ωB97M-V/SMD//B3LYP-D4 gives the reaction H2O2 + [SiH(OH)(BH3)(SiH3)]⁻ → H2O + [Si(OH)2(BH3)(SiH3)]⁻ in aqueous solution (non-ionized species at 1 mol·L⁻¹ in pure water, solvent not modeled explicitly) (remark: checked against only a few measurements) a Gibbs energy of reaction at 25 °C of -432.7 kJ/mol and an electronic energy of reaction of -452.1 kJ/mol.

LC-ωPBE-D3(BJ)/SMD//B3LYP-D4 predicts that the Si(NH2)3(NHSiH3) + H2O2 reaction yielding SiH3(NH2) + Si(NH2)3(OOH) in water (non-ionized species at 1 mol·L⁻¹ in pure water, solvent not modeled explicitly) (remark: checked against only a few measurements) has a Gibbs energy of reaction at 25 °C of -20.0 kJ/mol.

r2SCAN-D4/SMD//B3LYP-D4 predicts that the As(OH)2(OAs(OH)2) → P(O)(OH)2(OAs(OH)2) step in water (consuming H3PO4 and releasing As(OH)3) (non-ionized species at 1 mol·L⁻¹ in pure water, solvent not modeled explicitly) (remark: checked against only a few measurements) has a Gibbs energy of reaction at 25 °C of -15.7 kJ/mol.

PBE0-D3(BJ)/SMD//B3LYP-D4 predicts that the H2O2 + SiH2(SiH3)2 reaction yielding H2O + SiH(OH)(SiH3)2 in water (non-ionized species at 1 mol·L⁻¹ in pure water, solvent not modeled explicitly) (remark: checked against only a few measurements) has a Gibbs energy of reaction at 25 °C of -393.0 kJ/mol.